Calculated properties

KRbCu<sub>2</sub>C<sub>4</sub> (space group No. 123), 2 + 2 superlattice
functional: DFT-HSE06
energy of formation: 0.24 eV/atom

Ta5Nb5Ru2 (space group P2/c), 2 + 2 superlattice
functional: PET-OMAD-S (machine-learned potential)
energy of formation: -0.15 eV/atom

MnVFeSi (space group No. 216), 1 + 1 superlattice
functional: DFT-PBEsol
remark: not the ground state
energy of formation: -0.32 eV/atom

AgCu<sub>3</sub>Au<sub>3</sub>In (space group No. 187), 1 + 1 superlattice
functional: TM
remark: doubtful: it includes the strain energy of another functional's geometry
energy of formation: 0.00 eV/atom

Nb<sub>5</sub>Ru (space group No. 12)
functional: SCAN+rVV10
remark: doubtful: it includes the strain energy of another functional's geometry
energy of formation: -0.21 eV/atom

InGa<sub>2</sub>AsPSb (space group No. 25), 1 + 1 superlattice
functional: PET-MAD-S 1.6 (machine-learned potential)
energy of formation: -0.32 eV/atom

MnCu<sub>4</sub>ZnInGa (space group No. 123), 1 + 1 superlattice
functional: MACE-MPA-0 (machine-learned potential)
remark: doubtful: it relaxed to a cell whose proportions differ from the given one's by over 8%
energy of formation: -0.02 eV/atom

BaSrNi2S6 (space group P-6m2), 1 + 1 superlattice
functional: DFT (LDA)
remark: doubtful: it includes the strain energy of another functional's geometry
energy of formation: -1.03 eV/atom

Zn2Cd2SeTe3 (space group R3m), 2 + 2 superlattice
functional: MACE-MPA-0 (machine-learned potential)
energy of formation: -0.52 eV/atom

tetragonal LaC<sub>2</sub> (space group No. 139)
functional: r²SCAN-L
energy of formation: -0.43 eV/atom
measured: formation enthalpy = -17 kcal/mol (298 K)

CaIrPtSi<sub>2</sub> (space group No. 129)
functional: SevenNet-0 (machine-learned potential)
energy of formation: -0.97 eV/atom

BaSr<sub>2</sub>CaIr<sub>4</sub> (space group No. 6), 1 + 1 superlattice
functional: mBEEF
remark: doubtful: it includes the strain energy of another functional's geometry
energy of formation: -0.22 eV/atom

Cr<sub>3</sub>Ge (space group No. 194)
functional: DFT-PBEsol
energy of formation: 0.02 eV/atom

Pt2AgGa (space group P4/mmm)
functional: WC
remark: doubtful: it includes the strain energy of another functional's geometry
energy of formation: -0.40 eV/atom

CrFeIrPt (space group No. 25), 1 + 1 superlattice
functional: DFT-PBEsol
remark: not the ground state; doubtful
energy of formation: -0.17 eV/atom

LuScCu2Si2 (space group P-6m2), 2 + 2 superlattice
functional: DFT-PBEsol
energy of formation: -0.68 eV/atom

TiNi2SiGe (space group I4mm), 1 + 1 superlattice
functional: DFT-PBEsol
energy of formation: -0.56 eV/atom

Co<sub>2</sub>PtPdCu<sub>2</sub> (space group No. 115)
functional: DFT-PBEsol
energy of formation: 0.55 eV/atom

BeAlGaTe<sub>4</sub> (space group No. 82), 1 + 1 superlattice
functional: DFT-HSE06
energy of formation: -0.49 eV/atom

Ca<sub>2</sub>Sn<sub>4</sub>Se<sub>3</sub>S<sub>3</sub> (space group No. 10), 1 + 1 superlattice
functional: PET-MAD-S 1.6 (machine-learned potential)
energy of formation: -1.04 eV/atom

ScAuCd (space group No. 123)
functional: OFR2
energy of formation: -0.52 eV/atom

Ba2Sr2SeSTe2 (space group Pmm2, no. 25), 1 + 1 superlattice
functional: PET-OMat-S (machine-learned potential)
energy of formation: -1.88 eV/atom

In<sub>3</sub>Ga<sub>3</sub>P<sub>4</sub>As<sub>2</sub> (space group No. 21), 2 + 2 superlattice
functional: DFT (LDA)
remark: doubtful: it includes the strain energy of another functional's geometry
energy of formation: -0.26 eV/atom

IrCd<sub>4</sub> (space group No. 68)
functional: DFT-PBEsol
energy of formation: 0.24 eV/atom